First-principles data

SiH4* → SiH3* + H* on Ni/Si-terminated NiSi(111) with 1.9 Me-amd per nm², 1.54 nm² cell, Me-amd: N,N'-dimethylacetamidinate by RPBE//rev-vdW-DF2 (remark: an adsorbed state may be short-lived; the search may have missed a lower arrangement of the layer) => E_a from the adsorbed reactant 0.57 eV
Cl atom transfer from adsorbed MoCl2 to the Si-terminated Mo5Si3(110) surface, leaving MoCl* by RPBE//rev-vdW-DF2 (remark: the barrier may be too low, as DFT didn't follow the whole path) => E_a from the adsorbed reactant 0.89 eV
reaction H2* → 2 H* on Si-terminated PtSi(011) (axes b < a < c) precovered with 15.8 Si per nm², in-plane cell area 1.58 nm² by RPBE//rev-vdW-DF2 (remark: the search may have missed a lower arrangement of the layer) => E_a from the adsorbed reactant 0.77 eV, E_a,app (from the gas-phase reactant) 0.80 eV
reaction Hf(HN(CH3)2)(NH2)(Cp)* → Hf(NH2)(Cp)* + HN(CH3)2* on Hf/N-terminated HfN(100) by RPBE//rev-vdW-DF2 (remark: the top lies below the separated reactants or products) => E_a from the adsorbed reactant -0.09 eV
the reaction Ru(dmbd)(CO)3* → Ru(dmbd)(CO)2* + CO* on Ru(0001) precovered with 3.8 NH per nm², 1.59 nm² cell, dmbd: 2,3-dimethylbutadiene by r2SCAN+rVV10//rev-vdW-DF2 (remark: the same calculation in rev-vdW-DF2 missed its lab check on clean surfaces' barriers; a ligand is bound by another atom than usual) => E_a from the adsorbed reactant 0.29 eV
reaction Al(CH3)2Cl* → Al(CH3)2* + Cl* on Al-terminated γ-TiAl(110) precovered with 6.6 I per nm², in-plane cell area 1.37 nm² by optB88-vdW//rev-vdW-DF2 (remark: the same calculation in rev-vdW-DF2 missed its lab check on clean surfaces' barriers; the surface itself rearranges; the layer rearranges into a higher form than its reference, and a lower one may exist; an adsorbed state may be short-lived; may include a further rebuilding of the surface) => E_a from the adsorbed reactant 0.70 eV
reaction Ir(CH2CHCHCH2)(Cp)* → Ir(CH2CHCCH2)(Cp)* + H* on Ir(211) precovered with 7.7 NH per nm², in-plane cell area 1.82 nm² by rev-vdW-DF2 (remark: this method missed its lab check on clean surfaces' barriers; the barrier may be too high, as the path starts above the reactants' lowest state) => E_a from the adsorbed reactant 1.03 eV
MoOCl3* → MoCl3* + O* on Mo(110) precovered with 8.0 Cl/nm², in-plane cell area 1.12 nm² by optB88-vdW//rev-vdW-DF2 (remark: the same calculation in rev-vdW-DF2 missed its lab check on clean surfaces' barriers; the layer rearranges into a higher form than its reference, and a lower one may exist) => E_a from the adsorbed reactant 0.87 eV, E_a,app (from the gas-phase reactant) -0.07 eV, difference in gas-referenced transition-state energy between the covered and clean surfaces (covered − clean) 4.68 eV
elementary step Ti(HI)(NH)I3* → Ti(NH)I3* + HI* on TiN(100) with mixed N/Ti termination by optB88-vdW//rev-vdW-DF2 (remark: the same calculation in rev-vdW-DF2 missed its lab check) => E_a from the adsorbed reactant 0.07 eV
bond scission in adsorbed CH3CHCHC yielding CH2CHCHC* + H* on the Si/Ti-terminated (131) plane of the C54 polymorph of TiSi2 (Miller indices for a < b < c) by RPBE//rev-vdW-DF2 => E_a from the adsorbed reactant 0.65 eV
CH3C(CH2)CH3(ads) → CH3C(CH2)CH2(ads) + H(ads) on Al/Cu-terminated η2-CuAl(001) in the b < c < a axis setting by r2SCAN+rVV10//rev-vdW-DF2 (remark: the same calculation in rev-vdW-DF2 missed its lab check) => E_a from the adsorbed reactant 1.27 eV, E_a,app (from the gas-phase reactant) 0.17 eV
SiH4* dissociation to SiH3* and H* on the Co/Si-terminated CoSi(100) surface at a preadsorbed CO coverage of 3.4 nm⁻², in-plane cell area 1.17 nm² by optB88-vdW//rev-vdW-DF2 (remark: the same calculation in rev-vdW-DF2 missed its lab check on clean surfaces' barriers; it may split as it lands) => E_a from the adsorbed reactant 0.25 eV
reaction Al(N(CH3)2)(iPr-amd)* → Al(N(CH3)2)* + iPr-amd* on Al/Cu-terminated θ-CuAl2(101), iPr-amd: N,N'-diisopropylacetamidinate by RPBE//rev-vdW-DF2 (remark: the saddle has no imaginary mode on a rigid slab; the surface itself rearranges; the barrier may be too low, as DFT didn't follow the whole path; DFT didn't follow the whole path) => E_a from the adsorbed reactant 1.62 eV
reaction Rh(CH2CHCHCH2)(Cp)* → Rh(CH2CHCHCH2)* + (Cp)* on Rh(211) precovered with 1.7 (Cp) per nm², in-plane cell area 1.78 nm² by RPBE//rev-vdW-DF2 (remark: the layer rearranges into a higher form than its reference, and a lower one may exist; the search may have missed a lower arrangement of the layer; the reactant is unbound in this method, so this means little) => E_a from the adsorbed reactant 0.15 eV
the reaction CH3N(CH)CH2* → CH3NCH2* + CH* on Al-terminated NiAl(100) by RPBE//rev-vdW-DF2 => E_a from the adsorbed reactant 1.06 eV
reaction Al(CH3CH(CH2)CH3)(iPr-amd)* → Al(iPr-amd)* + CH3CH(CH2)CH3* on Al-terminated Ni2Al3(10-11), iPr-amd: N,N'-diisopropylacetamidinate by RPBE//rev-vdW-DF2 (remark: a much lower path may exist) => E_a from the adsorbed reactant 0.58 eV
H loss from cyclo[C(CC)CCHCHCH]* to the surface, giving cyclo[C(CC)CCCHCH]* + H*, on Al/Ru-terminated RuAl(110) by RPBE//rev-vdW-DF2 => E_a from the adsorbed reactant 1.09 eV
the reaction CH3C(CH2)N* → CH3CN* + CH2* on Si-terminated CoSi2(111) precovered with 5.4 N per nm², 1.12 nm² cell by r2SCAN+rVV10//rev-vdW-DF2 (remark: the same calculation in rev-vdW-DF2 missed its lab check on clean surfaces' barriers; the surface itself rearranges; the layer has a lower arrangement that the search missed; the barrier may be too high, as the path starts above the reactants' lowest state; may include a further rebuilding of the surface; the layer is metastable) => E_a from the adsorbed reactant 2.91 eV
reaction SiO* → O* + Si* on Si-terminated Mo3Si(110) precovered with 17.7 Si per nm², in-plane cell area 1.35 nm² by optB88-vdW//rev-vdW-DF2 (remark: the same calculation in rev-vdW-DF2 missed its lab check on clean surfaces' barriers; the surface itself rearranges; the barrier may be too high, as the path starts above the reactants' lowest state; the search may have missed a lower arrangement of the layer) => E_a from the adsorbed reactant 0.96 eV, reverse activation energy relative to the separately adsorbed products 1.15 eV
dissociation of adsorbed SiClI2 to adsorbed SiI2 and Cl on Sc/Si-terminated ScSi(010) (unit cell with c < a < b) by rev-vdW-DF2 (remark: this method missed its lab check; a reactant or product has no intact minimum; further bonds break past the saddle) => E_a from the adsorbed reactant 0.49 eV
adsorbed cyclo[CH(SiH)CHCHCHCH] → adsorbed cyclopentadienyl + adsorbed SiH on MoSi2(110) in its tetragonal form, Mo/Si-terminated by optB88-vdW//rev-vdW-DF2 (remark: the same calculation in rev-vdW-DF2 missed its lab check) => E_a from the adsorbed reactant 0.67 eV
CHCCHCC* dissociation to CHCC* and CHC* on Al–Ir-terminated IrAl(110) with an adlayer of 15.6 Al atoms nm⁻², in-plane cell area 1.02 nm² by RPBE//rev-vdW-DF2 (remark: the surface itself rearranges; the barrier may be too high, as the path starts above the reactants' lowest state) => E_a from the adsorbed reactant 1.58 eV
reaction Ru(Me-amd)2(CO)2* → Ru(Me-amd)(CO)2* + Me-amd* on Ru/Si-terminated CsCl-type RuSi(110), Me-amd: N,N'-dimethylacetamidinate by RPBE//rev-vdW-DF2 (remark: the path may rise further; only an estimate, as no saddle converged; the reactant is unbound in this method, so this means little) => E_a from the adsorbed reactant 0.69 eV
reaction NiO(tmeda)* → NiO* + tmeda* on Ni(111), tmeda: tetramethylethylenediamine by rev-vdW-DF2 (remark: this method missed its lab check; the saddle has no imaginary mode on a rigid slab; DFT didn't follow the whole path) => E_a from the adsorbed reactant 1.60 eV